First-principles data

Compound & Space group & Theory & Result \\
\hline
NbV₄Cr₅ & P4/mmm & DFT (r2SCAN) & mean Bader atomic volume of niobium 15.7 Å^3; mean Bader atomic volume of vanadium 11.7 Å^3; mean Bader atomic volume of chromium 14.1 Å^3 \\
Fr₂RbSbBr₆ & Fm3̄m & r2SCAN+rVV10 & mean Bader atomic volume of francium 50.7 Å^3; mean Bader atomic volume of rubidium 25.5 Å^3; mean Bader atomic volume of antimony 19.5 Å^3; mean Bader atomic volume of bromine 44.7 Å^3 \\
Ca₂PbF₈ & C2/m & DFT (r2SCAN) & mean Bader atomic volume of calcium 11.6 Å^3; mean Bader atomic volume of lead 12.7 Å^3; mean Bader atomic volume of fluorine 15.2 Å^3 \\
Ni3In & Pm-3m & DFT (r2SCAN) & mean Bader atomic volume of nickel 12.2 Å^3; mean Bader atomic volume of indium 14.1 Å^3 \\